First-principles data

Formula, Case, Method, Remark, Core-level C 1s binding-energy shift (relative to C bonded to 3 H and C in gaseous SiH2(NEt2)2) [eV]
"dried non-crystalline SiO2 with strained, surface-exposed Si and free OH at an areal density of 1.4 nm⁻²", "C atom (in C4H12NSi; bonded to 3 H and C; one of 2 alike) of reacted SiH2(NEt2)2 (split into C4H12NSi (on O) and C4H10N (on Si)), coverage 0.69 × 10¹⁴ cm⁻²", PBEsol ΔSCF on r²SCAN+rVV10 geometries, "not checked against measurements; one small patch, and a learned potential made the glass; the surface is metastable, as it has a lower form; other products may be lower", 0.22